A (001) slab of ordered Hf₀.₅Ti₀.₅O₂ (P2₁) (5.0 Å film) was studied in DFT (PBEsol), where its surface energy equals 2.51 J/m2.

Within MACE-MPA-0 (machine-learned potential), a (100) slab of CGe₂Si₃ (I4̄m2) (5.4 Å film) is found to have a surface energy of 0.86 J/m2.

A (110) slab of C11b CuHf₂ (4.4 Å film) was studied in DFT (PBE) (remark: doubtful: it includes the strain energy of another functional's geometry), where its surface energy equals 1.91 J/m2.

Within revPBE, a (001) slab of monoclinic LaO₄Ta (11.5 Å film) (remark: doubtful: it includes the strain energy of another functional's geometry) is found to have a surface energy of 0.62 J/m2.

A (100) slab of LaNiSiZn (Cmmm) (10.4 Å film) was studied in DFT (PBEsol) (remark: doubtful: it includes the strain energy of another functional's geometry), where its surface energy equals 1.48 J/m2.

The (001) surface of WMo2Si6 (C222) (19.7 Å film) was studied in optB86b-vdW (remark: doubtful: it includes the strain energy of another functional's geometry), where its surface energy equals 2.27 J/m2.

Within DFT (r2SCAN), the (100) surface of HfPtGe2 (Pmn21) (3.9 Å film) (remark: doubtful: it includes the strain energy of another functional's geometry) is found to have a surface energy of 1.26 J/m2.

A (110) slab of NiPtSi₂ (P4mm) (4.6 Å film) was studied in PET-OMat-S (machine-learned potential), where its surface energy equals 0.69 J/m2.

Within DFT (PBEsol), a (001) slab of rutile MoO₂ (P4₂/mnm) (6.3 Å film) is found to have a surface energy of 1.05 J/m2.

A (110) slab of AgAlRhRu (F4̄3m) (6.6 Å film) was studied in DFT (PBE), where its surface energy equals 1.55 J/m2.

A (100) slab of CNb₂Te (Imm2) (9.6 Å film) was studied in DFT (PBEsol) (remark: doubtful: it includes the strain energy of another functional's geometry), where its surface energy equals 0.91 J/m2.

A (101̄0) slab of NW (P6₃mc) (10.0 Å film) was studied in DFT (PBEsol), where its surface energy equals 1.37 J/m2.

Within SevenNet-0 (machine-learned potential), a (001) slab of C₅Ta₄ (I4/m) (4.4 Å film) is found to have a surface energy of 1.67 J/m2.

A (101̄1) slab of ilmenite NaO₃Sb (R3̄) (9.0 Å film) was studied in PET-MAD-S 1.6 (machine-learned potential), where its surface energy equals 1.17 J/m2.

Within DFT (r2SCAN), the (100) surface of RuNiGeSi (P21) (9.4 Å film) is found to have a surface energy of 1.63 J/m2.

Within r²SCAN+rVV10, the (100) surface of CrMnB8 (C2/m) (10.8 Å film) (remark: doubtful: it includes the strain energy of another functional's geometry) is found to have a surface energy of 4.22 J/m2.

Experiment gives Si3N4 (phase not stated) a mean surface energy of 1.8 J/m² (clean powder surface). The (0001) surface of beta-Si3N4 (P63/m) (7.3 Å film) was studied in PW91 (remark: doubtful: it includes the strain energy of another functional's geometry), where its surface energy equals 2.73 J/m2.

Within SevenNet-l3i5 (machine-learned potential), a (112̄0) slab of ordered PbS₀.₇₅Se₀.₂₅ (R3̄m) (10.7 Å film) is found to have a surface energy of 0.39 J/m2.

A (112̄0) slab of CaCdGeP₂ (P6₃mc) (7.9 Å film) was studied in MACE-MPA-0+D3(BJ) (machine-learned potential), where its surface energy equals 0.76 J/m2.

Within DFT (PBEsol), a (001) slab of arsenopyrite AsFeS (7.9 Å film) (remark: doubtful) is found to have a surface energy of 1.34 J/m2.

A (010) slab of ordered Cd₀.₂Hg₀.₈Se₀.₈Te₀.₂ (Imm2) (6.7 Å film) was studied in PBE+D3(BJ) (remark: doubtful: it includes the strain energy of another functional's geometry), where its surface energy equals 0.34 J/m2.

Within DFT (PBEsol), a (112̄0) slab of ordered InAs₀.₅Sb₀.₅ (P3m1) (6.7 Å film) is found to have a surface energy of 0.43 J/m2.

Within PET-OMat-S (machine-learned potential), a (010) slab of InNi₂Sb (Pmn2₁) (18.3 Å film) is found to have a surface energy of 1.01 J/m2.

A (001) slab of cassiterite (O₂Sn) (6.4 Å film) was studied in DFT (LDA), where its surface energy equals 2.05 J/m2.

Within DFT (LDA), a (112̄0) slab of ordered Ga₀.₇₅Al₀.₂₅P₀.₂₅As₀.₇₅ (R3m) (7.9 Å film) (remark: doubtful: it includes the strain energy of another functional's geometry) is found to have a surface energy of 0.86 J/m2.

Within SevenNet-l3i5 (machine-learned potential), a (100) slab of GaGeMn (P4/nmm) (9.9 Å film) is found to have a surface energy of 0.76 J/m2.

When Fe2O3 (haematite, R-3c) is measured, the mean surface energy is 1.357 J/m² (surface free energy in vacuo). Within rigid-ion Morse (force field), a (101̄1) slab of Fe₂O₃ (R3̄c) (7.8 Å film) is found to have a surface energy of 4.16 J/m2.

Within DFT (PBE), a (010) slab of CuGaSSe (Cc) (3.8 Å film) (remark: doubtful: it includes the strain energy of another functional's geometry) is found to have a surface energy of 0.26 J/m2.

The (11-20) surface of Al2NP (P3m1) (8.7 Å film) was studied in DFT (LDA), where its surface energy equals 0.50 J/m2.

Within optB88-vdW, a (100) slab of CoNiSi₄ (C2/m) (6.2 Å film) (remark: doubtful: it includes the strain energy of another functional's geometry) is found to have a surface energy of 1.40 J/m2.

A (100) slab of PrSbTe (P4/nmm) (4.4 Å film) was studied in MACE-MPA-0 (machine-learned potential), where its surface energy equals 0.44 J/m2.

A (100) slab of GeNiPdSi (Pmn2₁) (5.2 Å film) was studied in MACE-MPA-0 (machine-learned potential), where its surface energy equals 1.30 J/m2.